- gas-phase reaction RuO3 → RuO2 + O: a collision-limit estimate on ωB97M-V//PBE0-D3(BJ) (remark: not checked against measurements; unsure, as CCSD(T) disagrees) log10 of an upper bound on the high-pressure rate constant in s⁻¹ at 200 °C -24.2, log10 of an upper bound on the high-pressure rate constant in s⁻¹ at 300 °C -17.0, log10 of an upper bound on the high-pressure rate constant in s⁻¹ at 400 °C -11.9
- gas-phase reaction SnMe3(NMe2) → SnMe3 + NMe2: a collision-limit estimate on ωB97M-V//PBE0-D3(BJ) (remark: not checked against measurements) log10 of an upper bound on the high-pressure rate constant in s⁻¹ at 200 °C -9.9, log10 of an upper bound on the high-pressure rate constant in s⁻¹ at 300 °C -4.8, log10 of an upper bound on the high-pressure rate constant in s⁻¹ at 400 °C -1.3
- the gas-phase reaction ScCp2(iPr) → ScCp2 + iPr: a collision-limit estimate on CCSD(T)//PBE0-D3(BJ) (remark: not checked against measurements) log10 of an upper bound on the high-pressure rate constant in s⁻¹ at 200 °C -6.0, log10 of an upper bound on the high-pressure rate constant in s⁻¹ at 300 °C -1.4, log10 of an upper bound on the high-pressure rate constant in s⁻¹ at 400 °C 1.8
- gas-phase reaction SiEt(NMe2)3 → SiEt(NMe2)2 + NMe2: a collision-limit estimate on ωB97M(2)//PBE0-D3(BJ) (remark: not checked against measurements) log10 of an upper bound on the high-pressure rate constant in s⁻¹ at 200 °C -25.1, log10 of an upper bound on the high-pressure rate constant in s⁻¹ at 300 °C -17.1, log10 of an upper bound on the high-pressure rate constant in s⁻¹ at 400 °C -11.6
- gas-phase reaction Ga(dmp) → Ga + dmp, dmp: 3-dimethylaminopropyl: a collision-limit estimate on CCSD(T)//PBE0-D3(BJ) (remark: not checked against measurements) log10 of an upper bound on the high-pressure rate constant in s⁻¹ at 200 °C -14.8, log10 of an upper bound on the high-pressure rate constant in s⁻¹ at 300 °C -9.2, log10 of an upper bound on the high-pressure rate constant in s⁻¹ at 400 °C -5.2
- gas-phase reaction AuCl(CNMe) → AuCl + CNMe, CNMe: methyl isocyanide: a collision-limit estimate on ωB97M-V//PBE0-D3(BJ) (remark: not checked against measurements) log10 of an upper bound on the high-pressure rate constant in s⁻¹ at 200 °C -9.2, log10 of an upper bound on the high-pressure rate constant in s⁻¹ at 300 °C -4.5, log10 of an upper bound on the high-pressure rate constant in s⁻¹ at 400 °C -1.1
- the gas-phase reaction Te(OEt)2 → Te(OEt) + OEt: a collision-limit estimate on ωB97M-V//PBE0-D3(BJ) (remark: not checked against measurements) log10 of an upper bound on the high-pressure rate constant in s⁻¹ at 200 °C -4.9, log10 of an upper bound on the high-pressure rate constant in s⁻¹ at 300 °C -0.4, log10 of an upper bound on the high-pressure rate constant in s⁻¹ at 400 °C 2.7
- gas-phase reaction TaCl4(NSi2H6) → TaCl4 + NSi2H6, NSi2H6: disilylamido: a collision-limit estimate on PBE0-D3(BJ) (remark: not checked against measurements) log10 of an upper bound on the high-pressure rate constant in s⁻¹ at 200 °C -19.6, log10 of an upper bound on the high-pressure rate constant in s⁻¹ at 300 °C -12.7, log10 of an upper bound on the high-pressure rate constant in s⁻¹ at 400 °C -7.8
- gas-phase reaction TiCl3(SH) → TiCl3 + SH: a collision-limit estimate on r2SCAN-D4//PBE0-D3(BJ) (remark: not checked against measurements) log10 of an upper bound on the high-pressure rate constant in s⁻¹ at 200 °C -15.3, log10 of an upper bound on the high-pressure rate constant in s⁻¹ at 300 °C -9.7, log10 of an upper bound on the high-pressure rate constant in s⁻¹ at 400 °C -5.7
- gas-phase reaction WCl5(OH) → WCl4(OH) + Cl: a collision-limit estimate on r2SCAN-D4//PBE0-D3(BJ) (remark: not checked against measurements) log10 of an upper bound on the high-pressure rate constant in s⁻¹ at 200 °C -9.0, log10 of an upper bound on the high-pressure rate constant in s⁻¹ at 300 °C -4.5, log10 of an upper bound on the high-pressure rate constant in s⁻¹ at 400 °C -1.3
- the gas-phase reaction HfCl3(dmp) → HfCl3 + dmp, dmp: 3-dimethylaminopropyl: a collision-limit estimate on ωB97M-V//PBE0-D3(BJ) (remark: not checked against measurements) log10 of an upper bound on the high-pressure rate constant in s⁻¹ at 200 °C -23.1, log10 of an upper bound on the high-pressure rate constant in s⁻¹ at 300 °C -15.5, log10 of an upper bound on the high-pressure rate constant in s⁻¹ at 400 °C -10.1
- the gas-phase reaction AsH2(NHMe) → AsH2 + NHMe: a collision-limit estimate on PBE0-D3(BJ) (remark: not checked against measurements) log10 of an upper bound on the high-pressure rate constant in s⁻¹ at 200 °C -7.9, log10 of an upper bound on the high-pressure rate constant in s⁻¹ at 300 °C -3.3, log10 of an upper bound on the high-pressure rate constant in s⁻¹ at 400 °C -0.1
- the gas-phase reaction GeH3(OH) → GeH3 + OH: a collision-limit estimate on PBE0-D3(BJ) (remark: not checked against measurements) log10 of an upper bound on the high-pressure rate constant in s⁻¹ at 200 °C -26.9, log10 of an upper bound on the high-pressure rate constant in s⁻¹ at 300 °C -19.2, log10 of an upper bound on the high-pressure rate constant in s⁻¹ at 400 °C -13.8
- gas-phase reaction Mg(OSiMe3)2 → Mg(OSiMe3) + OSiMe3: a collision-limit estimate on PBE0-D3(BJ) (remark: not checked against measurements) log10 of an upper bound on the high-pressure rate constant in s⁻¹ at 200 °C -30.7, log10 of an upper bound on the high-pressure rate constant in s⁻¹ at 300 °C -22.0, log10 of an upper bound on the high-pressure rate constant in s⁻¹ at 400 °C -15.9
- gas-phase reaction GeCl3(OiPr) → GeCl3 + OiPr: a collision-limit estimate on ωB97M(2)//PBE0-D3(BJ) (remark: not checked against measurements) log10 of an upper bound on the high-pressure rate constant in s⁻¹ at 200 °C -21.9, log10 of an upper bound on the high-pressure rate constant in s⁻¹ at 300 °C -14.6, log10 of an upper bound on the high-pressure rate constant in s⁻¹ at 400 °C -9.5
- gas-phase reaction ZnH(OiPr) → Zn(OiPr) + H: a collision-limit estimate on r2SCAN-D4//PBE0-D3(BJ) (remark: not checked against measurements) log10 of an upper bound on the high-pressure rate constant in s⁻¹ at 200 °C -19.9, log10 of an upper bound on the high-pressure rate constant in s⁻¹ at 300 °C -13.6, log10 of an upper bound on the high-pressure rate constant in s⁻¹ at 400 °C -9.1
- the gas-phase reaction InMe2(OiPr) → InMe2 + OiPr: a collision-limit estimate on ωB97M-V//PBE0-D3(BJ) (remark: not checked against measurements) log10 of an upper bound on the high-pressure rate constant in s⁻¹ at 200 °C -18.1, log10 of an upper bound on the high-pressure rate constant in s⁻¹ at 300 °C -11.5, log10 of an upper bound on the high-pressure rate constant in s⁻¹ at 400 °C -6.9
- gas-phase reaction AlCl2(acac) → AlCl(acac) + Cl, acac: acetylacetonato: a collision-limit estimate on ωB97M(2)//PBE0-D3(BJ) (remark: not checked against measurements) log10 of an upper bound on the high-pressure rate constant in s⁻¹ at 200 °C -40.5, log10 of an upper bound on the high-pressure rate constant in s⁻¹ at 300 °C -30.4, log10 of an upper bound on the high-pressure rate constant in s⁻¹ at 400 °C -23.3
- gas-phase reaction SiH3(OMe) → SiH2(OMe) + H: a collision-limit estimate on r2SCAN-D4//PBE0-D3(BJ) (remark: not checked against measurements) log10 of an upper bound on the high-pressure rate constant in s⁻¹ at 200 °C -23.5, log10 of an upper bound on the high-pressure rate constant in s⁻¹ at 300 °C -16.4, log10 of an upper bound on the high-pressure rate constant in s⁻¹ at 400 °C -11.4
- the gas-phase reaction Be(OtBu)2 → Be(OtBu) + OtBu: a collision-limit estimate on ωB97M-V//PBE0-D3(BJ) (remark: not checked against measurements) log10 of an upper bound on the high-pressure rate constant in s⁻¹ at 200 °C -39.2, log10 of an upper bound on the high-pressure rate constant in s⁻¹ at 300 °C -29.1, log10 of an upper bound on the high-pressure rate constant in s⁻¹ at 400 °C -21.9
- gas-phase reaction WO → W + O: a collision-limit estimate on ωB97M-V//PBE0-D3(BJ) (remark: not checked against measurements; spin-orbit coupling is treated only roughly; a ground state's spin is unsure) log10 of an upper bound on the high-pressure rate constant in s⁻¹ at 200 °C -60.2, log10 of an upper bound on the high-pressure rate constant in s⁻¹ at 300 °C -46.8, log10 of an upper bound on the high-pressure rate constant in s⁻¹ at 400 °C -37.5
- gas-phase reaction [Be(NEtMe)2]2 → 2 Be(NEtMe)2: a collision-limit estimate on ωB97M(2)//PBE0-D3(BJ) (remark: not checked against measurements) log10 of an upper bound on the high-pressure rate constant in s⁻¹ at 200 °C -2.8, log10 of an upper bound on the high-pressure rate constant in s⁻¹ at 300 °C 1.3, log10 of an upper bound on the high-pressure rate constant in s⁻¹ at 400 °C 4.3
- gas-phase reaction WMeF5 → WF5 + Me: a collision-limit estimate on r2SCAN-D4//PBE0-D3(BJ) (remark: not checked against measurements) log10 of an upper bound on the high-pressure rate constant in s⁻¹ at 200 °C -4.5, log10 of an upper bound on the high-pressure rate constant in s⁻¹ at 300 °C -0.5, log10 of an upper bound on the high-pressure rate constant in s⁻¹ at 400 °C 2.2
- gas-phase reaction ReBr6 → ReBr5 + Br: a collision-limit estimate on ωB97M(2)//PBE0-D3(BJ) (remark: not checked against measurements; spin-orbit coupling is treated only roughly) log10 of an upper bound on the high-pressure rate constant in s⁻¹ at 200 °C 10.2, log10 of an upper bound on the high-pressure rate constant in s⁻¹ at 300 °C 11.3, log10 of an upper bound on the high-pressure rate constant in s⁻¹ at 400 °C 12.1